formula	case	theory	remark	E_seg at the most favorable segregation site, relative to a substitutional site in bulk Mo (negative if bound) [eV]
W at the Σ17 (530)[001] symmetric tilt grain boundary in bcc Mo	one solute atom per 0.87 nm²	RPBE	the same calculation in r2SCAN missed its lab check	0.03